First-principles data

With RPBE//rev-vdW-DF2, we obtain for Ir(CH2CHCH)(CO)3 adsorbed on Ir(100) (remark: the same calculation in rev-vdW-DF2 missed its lab check) a formation energy ΔEf with respect to solid iridium and gaseous CH4, H2O and H2 of 7.06 eV.

Calculations on Cl interstitial in amorphous Ga-Zn-O (Ga:Zn = 1:5) (at a site where it is a chloride anion at net charge -1, Cl bound to Zn neighbors at 2.35 and 2.47 Å, electron chemical potential at the CBM, μ_Cl = ½μ(Cl2)) with DD-PBE0 (remark: a learned potential made the glass; not checked against measurements; one site in one model; includes a lasting rearrangement of the glass) yield a formation energy of the defect in the -1 charge state of -1.29 eV.

Calculations on SiH adsorbed on Si-terminated Mo3Si(110) precovered with 14.8 Si per nm² (1.35 nm² cell) with RPBE//rev-vdW-DF2 (remark: the same calculation in rev-vdW-DF2 missed its lab check on clean surfaces; an adsorbed state may be short-lived; the layer has a lower arrangement that the search missed) yield a ΔEf [SiH4(g)/H2(g) reference] of 0.34 eV and a ΔΔE_ads vs. clean surface (positive = weaker binding) of 0.72 eV.

With rev-vdW-DF2, we obtain for the CH3CCH2 adsorbate on the Si/Ti-terminated Ti5Si3(0001) facet (remark: this method missed its lab check; the program warned about an electronic state; some starts fell apart, so it may be short-lived) a ΔEf [CH4(g)/H2(g) reference] of 1.08 eV.

Calculations on a water molecule added to amorphous indium–zinc oxide (In:Zn = 2:1), either intact or as two hydroxyl groups (mean of near-void sites, EF at the CBM, against H₂O vapour) with DFT (r2SCAN) (remark: a learned potential made the glass; not checked against measurements, and a related check on crystals missed; without dispersion) yield an energy of formation, q = 0, as two hydroxyl groups of -1.42 eV and a formation energy in the 0 charge state, molecule kept whole of -0.81 eV.

With rev-vdW-DF2, we obtain for Al(C2H5)(dmap) adsorbed on Al/Cu-terminated η2-CuAl(001) (axes b < c < a) (dmap: 1-dimethylamino-2-propoxide) (remark: this method missed its lab check) an E_f [Al(s)/CH4(g)/H2O(g)/NH3(g)/H2(g) references] of 2.81 eV.

With rev-vdW-DF2, we obtain for Al(CH3)2 adsorbed on Al-terminated θ-CuAl2(001) precovered with 3.8 (Cp) per nm² (1.83 nm² cell) (remark: this method missed its lab check on clean surfaces; the surface itself rearranges; an adsorbed state may be short-lived; the search may have missed a lower arrangement of the layer) a formation energy, ΔE_form, using solid Al, CH4 gas and H2 gas as references of 1.45 eV.

Calculations on CH3O adsorbed on Mo(321) precovered with 1.2 PhEt per nm² (1.67 nm² cell, PhEt: ethylbenzene) with rev-vdW-DF2 (remark: this method missed its lab check on clean surfaces) yield a ΔE_form with CH4, H2O and H2 gases as the energy reference of -0.80 eV.

Calculations on Hf(CH3O)(MeCp)2 adsorbed on Si-terminated HfSi(210) (axes b < c < a) with RPBE//rev-vdW-DF2 (remark: the same calculation in rev-vdW-DF2 missed its lab check) yield a formation energy ΔEf with respect to solid hafnium and gaseous CH4, H2O and H2 of 12.87 eV.

Calculations on an O vacancy in amorphous In-Sn-Zn oxide (In:Sn:Zn = 1:1:1) (mean over sites, Fermi level at the conduction band minimum, against ½O2) with DFT (r2SCAN) (remark: a learned potential made the glass; not checked against measurements; some of its traps are shallow in r2SCAN, and may ionise in a larger cell) yield a formation energy of the defect in the 0 charge state of 3.54 eV.

Calculations on CCHCHCC on O-precovered Rh(211) (16.9 O/nm²) (periodic surface cell of 1.07 square nanometres) with RPBE//rev-vdW-DF2 (remark: the same calculation in rev-vdW-DF2 missed its lab check on clean surfaces; the surface itself rearranges; the layer rearranges into a higher form than its reference, and a lower one may exist; the layer has a lower arrangement that the search missed; may include a further rebuilding of the surface; the layer is metastable) yield a ΔEf [CH4(g)/H2(g) reference] of 9.66 eV and a ΔΔE_ads vs. clean surface (positive = weaker binding) of 2.83 eV.

With HISS, we obtain for interstitial H near the monoclinic HfO2(001)/amorphous SiO2 interface (0.2 Å into the amorphous SiO2 from interface 2, bonded to 1 O at charge +2, bonded to 1 Hf + 1 Si at charge -1, Fermi level at the VBM of monoclinic HfO2, against H2 molecules) (remark: one site in one model; not checked against measurements) a formation energy, charge state +2 of -3.68 eV, a formation energy, charge state +1 of -3.56 eV and a formation energy, charge state -1 of 6.12 eV.

With DFT (r2SCAN), we obtain for interstitial C near the interface of SiO2 on the polar faces of 4H-SiC (model 3) (4.8 Å into the amorphous SiO2 from interface 1, the Si face, (0001), of 4H-SiC against SiO2, bonded to 1 O + 1 Si at charge +2, bonded to 1 O + 2 Si at charge -2, Fermi level at the VBM of 4H-SiC, against graphite) (remark: one site in one model; includes a wider rearrangement of the stack; the defect moves or rebonds away from this site; not checked against measurements) a formation energy, charge state 0 of 4.12 eV.

Calculations on Al(CH3)3I adsorbed on Al-terminated D023-ZrAl3(110) with optB88-vdW//rev-vdW-DF2 (remark: the same calculation in rev-vdW-DF2 missed its lab check; an adsorbate has partly split) yield a formation energy ΔEf with respect to solid aluminum and gaseous CH4, HI and H2 of -0.83 eV.

With DFT (r2SCAN), we obtain for the C interstitial near the Al2O3/4H-SiC(0001) interface (3.6 Å into the 4H-SiC from interface 2, the C face, (000-1), of 4H-SiC against Al2O3, bonded to 1 C + 3 Si at charge +2, bonded to 1 C + 3 Si at charge -2, Fermi level at the VBM of 4H-SiC, against graphite) (remark: one site in one model; includes a wider rearrangement of the stack; not converged with the cell's size; not checked against measurements) a formation energy, charge state +1 of 2.99 eV and a formation energy, charge state -2 of 7.07 eV.

With r2SCAN+rVV10//rev-vdW-DF2, we obtain for SiBrI2/MoSi2(110) (tetragonal phase, Mo/Si-terminated) (remark: the same calculation in rev-vdW-DF2 missed its lab check; some starts fell apart, so it may be short-lived) a formation energy (gas-phase reference states: HBr, SiH4, HI, H2) of -4.93 eV.

With HISS, we obtain for an O vacancy near the interface of SiO2 on the polar faces of Al0.25Ga0.75N (4.4 Å into the amorphous SiO2 from interface 1, the metal face, (0001), of Al0.25Ga0.75N against SiO2, at a site bonded to 2 Si, Fermi level at the VBM of Al0.25Ga0.75N, against O2 molecules) (remark: one site in one model; includes a wider rearrangement of the stack; not converged with the cell's size; not checked against measurements) a formation energy, charge state +2 of -1.03 eV and a formation energy, charge state +1 of 1.92 eV.

With hybrid DFT (HSE06), we obtain for interstitial O near the interface of Al2O3 on Si(001) (0.5 Å into the amorphous Al2O3 from interface 2, the lower (001) face of Si against Al2O3, bonded to 2 Si at charge 0, bonded to 3 Al at charge -2, Fermi level at the VBM of Si, against O2 molecules) (remark: one site in one model; includes a wider rearrangement of the stack; the defect moves or rebonds away from this site; not converged with the cell's size; its depth differs with its charge; not checked against measurements) a formation energy, charge state -2 of -0.94 eV.

Calculations on SiH2CH3 adsorbed on the Si-terminated (011) surface of MnP-type RhSi (axes b < a < c) with 20.2 Rh per nm² adsorbed beforehand (periodic surface cell of 1.58 square nanometres) with rev-vdW-DF2 (remark: this method missed its lab check on clean surfaces) yield a ΔE_form with CH4, SiH4 and H2 gases as the energy reference of -2.52 eV and a ΔΔE_ads vs. clean surface (positive = weaker binding) of -1.49 eV.

Calculations on a Ga vacancy near the interface of Al2SiO5 on GaN(0001) (3.5 Å into the GaN from interface 1, the Ga face, (0001), of GaN against Al2SiO5, at a site bonded to 4 N, Fermi level at the VBM of GaN, against α-Ga) with hybrid DFT (HSE06) (remark: one site in one model; a hybrid's energy for a metal is a doubtful reference; not checked against measurements) yield a formation energy, charge state 0 of 7.85 eV, a formation energy, charge state -1 of 9.38 eV, a formation energy, charge state -2 of 11.25 eV and a formation energy, charge state -3 of 13.66 eV.

Calculations on a Ga vacancy near the interface of SiO2 on the polar faces of GaN (3.3 Å into the GaN from interface 1, the Ga face, (0001), of GaN against SiO2, at a site bonded to 4 N, Fermi level at the VBM of GaN, against α-Ga) with HISS (remark: one site in one model; a broken-symmetry spin state; a hybrid's energy for a metal is a doubtful reference; not checked against measurements) yield a formation energy, charge state +1 of 6.49 eV.

With hybrid DFT (HSE06), we obtain for near-interface In_Si in an a-SiO2/a-InGaZnO4 stack (2.1 Å into the amorphous SiO2 from interface 2, at a site bonded to 4 O, Fermi level at the VBM of amorphous InGaZnO4, against tetragonal In and Si) (remark: one site in one model; includes a wider rearrangement of the stack; not converged with the cell's size; a hybrid's energy for a metal is a doubtful reference; not checked against measurements) a formation energy, charge state +1 of 4.49 eV, a formation energy, charge state 0 of 5.97 eV and a formation energy, charge state -1 of 6.82 eV.

With optB88-vdW//rev-vdW-DF2, we obtain for CH3CNH adsorbed on Pt(111) (remark: the same calculation in rev-vdW-DF2 missed its lab check) a ΔE_form with CH4, NH3 and H2 gases as the energy reference of 1.28 eV.

Calculations on an O vacancy near the interface of amorphous La2O3 on amorphous SiO2 (3.3 Å into the amorphous SiO2 from interface 1, at a site bonded to 2 Si, Fermi level at the VBM of amorphous La2O3, against O2 molecules) with DFT (r2SCAN) (remark: one site in one model; not converged with the cell's size; not checked against measurements) yield a formation energy, charge state -2 of 12.42 eV.